* beta-Si3N4, substitutional Y on the Si site (Y_Si), charge -2, spin 1/2, about Cs symmetry, nucleus: Si with 4 N at 1.65 to 1.81 Å, 2.9 Å from the atom with the most spin, mean of 2 alike: DD-PBE0 on HSE06 geometries (remark: this charge is never the stable one; the isotropic part lacks core polarization) A_iso(²⁹Si) -8.37 MHz, ²⁹Si anisotropic hyperfine parameter b (with A∥ = a + 2b) -12.1 MHz
* Si-I, substitutional Be (Be_Si), charge -1, spin 1/2, about C3v symmetry, nucleus: Si with 4 Si at 2.36 to 2.37 Å, 3.93 Å from the atom with the most spin, mean of 3 alike: PBEsol on HSE06 geometries (remark: probably depends on the cell's size; the isotropic part lacks core polarization) A_iso(²⁹Si) -5.84 MHz, ²⁹Si anisotropic hyperfine parameter b (with A∥ = a + 2b) -3.19 MHz
* 4H-SiC, vacancy–F complex (Vac_Si–F_i), 4H polytype, charge -2, spin 1/2, on the quasi-cubic site of Si, about Cs symmetry, nucleus: Si with 4 C at 1.82 to 1.90 Å, 1.82 Å from the atom with the most spin, mean of 2 alike: DD-PBE0 on HSE06 geometries (remark: the isotropic part lacks core polarization) A_iso(²⁹Si) 28.1 MHz, ²⁹Si anisotropic hyperfine parameter b (with A∥ = a + 2b) 0.47 MHz
* α-quartz SiO2 in P3221, C on O's site next to Ge on Si's site, charge -1, spin 1/2, about C1 symmetry, nucleus: Si with 3 O at 1.63 to 1.65 Å and 1 C at 1.76 Å, 1.76 Å from the atom with the most spin: PBEsol on HSE06 geometries (remark: the isotropic part lacks core polarization) A_iso(²⁹Si) 41.5 MHz, ²⁹Si anisotropic hyperfine parameter b (with A∥ = a + 2b) -3.12 MHz